Simulation summary

With DFT-r2SCAN, we obtain for PdAuO2 [C2/m] an average volume per atom of 13.9 A^3/atom.